First-principles data

1. hydroxylated (101) face of α-cristobalite SiO$_{2}$ with 4.9 OH nm⁻² present as single silanols, band of the Hf-Cl stretch of Cl bonded to Hf (mixed with the bend of OH bonded to C and Hf; one mode per cell) at the reacting site after the step O-HfCl3* + glycol → O-HfCl2(OCH2CH2OH)* + HCl (earlier: HfCl4 binds at O-H and loses Cl as HCl), 1.6 nm² per periodic cell: rev-vdW-DF2 (remark: not checked against measurements; the product may have lower forms; less sure, as it couples to atoms that were held) IR intensity per cell from the dynamic dipole normal to the surface 29 km/mol
2. (2×1)-reconstructed Si(100) surface with each dimer atom capped by a single H, band of the C-C stretch of CH3 bonded to C (mixed with the rock of CH3 bonded to C; skeletal bend at C bonded to three C and N; the highest in wavenumber of 3 such; 4 modes per cell) at the reacting site after the step Si-H* + Mo(NtBu)2(NMe2)2 → Si-Mo(NtBu)2(NMe2)* + HNMe2, 1.2 nm² per periodic cell: PBEsol (remark: not checked against measurements; the product may have lower forms; rough, from few k-points) absolute IR intensity A per cell (E ∥ surface, both directions summed) 200 km/mol